Crystal, Symmetry, Method, Result
tetragonal CaYAgZn, #99, r²SCAN, unscreened Drude ħω_p 3.89 eV; lowest principal unscreened plasma frequency 3.33 eV; lowest volume plasmon energy E_p 11.52 eV; −Re(ε)/Im(ε) at a wavelength of 633 nm 0.68; solar absorptance α_s (opaque) 37 %; T_lum (film thickness 10 nm) 47 %
monoclinic Ba4RhAg2, #12, r²SCAN, unscreened Drude ħω_p 2.20 eV; lowest principal unscreened plasma frequency 1.81 eV; lowest volume plasmon energy E_p 4.73 eV; width of the transparency window above the plasmon 0.00 eV; −Re(ε)/Im(ε) at a wavelength of 633 nm 0.05; solar absorptance α_s (opaque) 49 %
CaNiGa, Pnma, r²SCAN, unscreened Drude ħω_p 3.58 eV; lowest principal unscreened plasma frequency 3.26 eV; lowest volume plasmon energy E_p 13.03 eV; −Re(ε)/Im(ε) at a wavelength of 633 nm 0.42; solar absorptance α_s (opaque) 41 %; T_lum (film thickness 10 nm) 34 %
cubic MnNiCuGa, #216, r²SCAN, unscreened Drude ħω_p 6.81 eV; lowest volume plasmon energy E_p 14.92 eV; −Re(ε)/Im(ε) at a wavelength of 633 nm 0.28; solar absorptance α_s (opaque) 37 %; T_lum (film thickness 10 nm) 39 %; mean imaginary part of the interband dielectric function from 800 to 2500 nm 14
orthorhombic LaNi4Rh, #65, r²SCAN, unscreened Drude ħω_p 3.76 eV; lowest principal unscreened plasma frequency 3.57 eV; lowest volume plasmon energy E_p 8.59 eV; −Re(ε)/Im(ε) at a wavelength of 633 nm 0.20; solar absorptance α_s (opaque) 37 %; T_lum (film thickness 10 nm) 19 %
LaPd2Al5, Immm, r²SCAN, unscreened Drude ħω_p 5.08 eV; lowest principal unscreened plasma frequency 4.49 eV; lowest volume plasmon energy E_p 14.00 eV; solar absorptance α_s (opaque) 40 %; T_lum (film thickness 10 nm) 18 %; width of the hyperbolic region 0.00 eV
NiPS, Pmn21, r²SCAN, unscreened Drude ħω_p 3.44 eV; lowest principal unscreened plasma frequency 3.19 eV; lowest volume plasmon energy E_p 22.14 eV; solar absorptance α_s (opaque) 52 %; T_lum (film thickness 10 nm) 33 %; width of the hyperbolic region 0.00 eV
orthorhombic Hf4RhPd, #65, r²SCAN, unscreened Drude ħω_p 4.44 eV; lowest principal unscreened plasma frequency 4.25 eV; lowest volume plasmon energy E_p 15.82 eV; −Re(ε)/Im(ε) at a wavelength of 633 nm 0.03; solar absorptance α_s (opaque) 41 %; T_lum (film thickness 10 nm) 21 %
hexagonal Sc3Zr3NiTe2, #189, r²SCAN, unscreened Drude ħω_p 2.89 eV; lowest principal unscreened plasma frequency 1.93 eV; lowest volume plasmon energy E_p 16.52 eV; −Re(ε)/Im(ε) at a wavelength of 633 nm 0.02; solar absorptance α_s (opaque) 48 %; T_lum (film thickness 10 nm) 32 %
rhombohedral Sr2Pt6SiAs, #166, r²SCAN, unscreened Drude ħω_p 3.67 eV; lowest principal unscreened plasma frequency 2.39 eV; lowest volume plasmon energy E_p 11.42 eV; solar absorptance α_s (opaque) 46 %; T_lum (film thickness 10 nm) 29 %; width of the hyperbolic region 0.00 eV
orthorhombic Sc2TiPt3, #71, r²SCAN, unscreened Drude ħω_p 3.80 eV; lowest principal unscreened plasma frequency 1.87 eV; lowest volume plasmon energy E_p 12.17 eV; solar absorptance α_s (opaque) 45 %; T_lum (film thickness 10 nm) 24 %; width of the hyperbolic region 0.00 eV
tetragonal Hf2Cu2Ga, #127, r²SCAN, unscreened Drude ħω_p 3.57 eV; lowest principal unscreened plasma frequency 2.76 eV; lowest volume plasmon energy E_p 15.99 eV; −Re(ε)/Im(ε) at a wavelength of 633 nm 0.00; solar absorptance α_s (opaque) 41 %; T_lum (film thickness 10 nm) 22 %
TaWCrMn, F-43m, r²SCAN, unscreened Drude ħω_p 3.54 eV; lowest volume plasmon energy E_p 23.88 eV; solar absorptance α_s (opaque) 38 %; T_lum (film thickness 10 nm) 11 %; mean imaginary part of the interband dielectric function from 800 to 2500 nm 39
trigonal YScCu2Ge2, #164, r²SCAN, unscreened Drude ħω_p 3.01 eV; lowest principal unscreened plasma frequency 2.01 eV; lowest volume plasmon energy E_p 15.15 eV; −Re(ε)/Im(ε) at a wavelength of 633 nm 0.09; solar absorptance α_s (opaque) 48 %; T_lum (film thickness 10 nm) 31 %
B2 ScMg, #221, r²SCAN, unscreened Drude ħω_p 4.09 eV; lowest volume plasmon energy E_p 11.79 eV; −Re(ε)/Im(ε) at a wavelength of 633 nm 0.18; solar absorptance α_s (opaque) 42 %; T_lum (film thickness 10 nm) 27 %; mean imaginary part of the interband dielectric function from 800 to 2500 nm 21
La4PdN, C2/c, r²SCAN, unscreened Drude ħω_p 2.16 eV; lowest principal unscreened plasma frequency 2.00 eV; lowest volume plasmon energy E_p 11.18 eV; −Re(ε)/Im(ε) at a wavelength of 633 nm 0.39; solar absorptance α_s (opaque) 41 %; T_lum (film thickness 10 nm) 36 %